Simulation summary

## Cu$_{2}$SiSe$_{3}$ (No. 9), elements: metals
r2SCAN meta-GGA results
energy of the cheapest swap of two unlike atoms: 1.73 eV

## NH$_{4}$C$_{4}$H$_{4}$(CH$_{2}$O$_{2}$N) (No. 2)
r²SCAN+rVV10 results
net magnetic moment: 0.00 μB per atom

## K2LiV5O14·5H2O (P-1)
r2SCAN meta-GGA results
shear modulus: 10 GPa
Young's modulus: 27 GPa

## Cd2ZnBeTe4 (Pc), interstitial H
DFT (PBEsol) results
remark: may include the filling of a band
binding energy of one added H atom: -1.61 eV

## Pd$_{2}$PtAs$_{6}$ (No. 14)
r²SCAN+rVV10 results
density: 8.79 g/cm³
energy above competing phases: 0 meV/atom
cohesive energy: 4.15 eV/atom
states at Fermi level: 0.03 per eV per atom

## Pt$_{27}$Cu$_{5}$ (No. 139)
r2SCAN meta-GGA results
net magnetic moment: 0.00 μB per atom

## NiMoPS2 (P3m1)
r2SCAN meta-GGA results
remark: the magnetic order is undecided
largest atomic moment: 0.15 μB
magnetisation: 0.06 T
size of the spin polarisation at Fermi level: 23 %
lead of parallel spins over the best other order: 0.0 meV per magnetic atom

## Rh$_{4}$GeB (001) surface (No. 62)
r2SCAN meta-GGA results
work function: 4.80 eV

## FeGa3 (P42/mnm)
r²SCAN+rVV10 results
computed band gap: 0.58 eV

## Ba$_{12}$Zr$_{9}$Mo$_{2}$O$_{36}$ (No. 164)
HSE06 hybrid DFT results
computed band gap: 3.64 eV

## AcSc$_{7}$In$_{8}$F$_{48}$ (No. 2)
r²SCAN0 results
net magnetic moment: 0.00 μB per atom

## GeRuO$_{4}$ (No. 65)
r2SCAN meta-GGA results
largest atomic moment: 1.07 μB
magnetisation: 0.00 T

## AgAlF$_{6}$ (No. 148)
r²SCAN+rVV10 results
formation energy: -2.49 eV per atom

## BaSr$_{3}$HfTiO$_{8}$ (100) surface (No. 38)
r2SCAN meta-GGA results
surface energy: 1.02 J/m²

## hafnium dichloride (HfCl$_{2}$) (No. 194)
r²SCAN with spin-orbit coupling results
spin splitting at the valence edge in r2SCAN: 0.000 meV
linear coefficient of the valence edge's spin splitting in r2SCAN: 0.00 eV Å
share of Rashba's pattern in the valence edge's spins in r2SCAN: 0.00 %
spin splitting at the conduction edge in r2SCAN: 0.000 meV
linear coefficient of the conduction edge's spin splitting in r2SCAN: 0.00 eV Å

## NaBa$_{3}$Cu$_{5}$Ag (No. 11)
r2SCAN meta-GGA results
net magnetic moment: 0.00 μB per atom

## Zr5Ta4C5N4 (I4/mmm), (001) surface
r2SCAN meta-GGA results
surface energy: 1.72 J/m²

## PtTe8 (R-3)
r²SCAN+rVV10 results
density: 7.76 g/cm³
energy above competing phases: 81 meV/atom
cohesive energy: 2.97 eV/atom
states at Fermi level: 0.58 per eV per atom

## ScHfZrFe5Co (P-3m1)
r2SCAN meta-GGA results
volume: 14.5 Å³ per atom

## KY$_{2}$PS$_{2}$ (No. 164)
r2SCAN meta-GGA results
formation energy: -2.08 eV per atom

## MgIn$_{2}$SeS$_{3}$ (No. 12)
r²SCAN+rVV10 results
net magnetic moment: 0.00 μB per atom

## Al$_{2}$Ge$_{3}$Se$_{2}$ (No. 166)
G0W0 with spin-orbit coupling results
computed band gap: 1.17 eV

## HgSiSe3 (Pnma), (001) surface
r2SCAN meta-GGA results
surface energy: 0.20 J/m²

## Zr(CO$_{3}$)(OH)$_{2}$ (No. 4)
r2SCAN meta-GGA results
density: 4.02 g/cm³
energy above competing phases: 57 meV/atom
cohesive energy: 5.57 eV/atom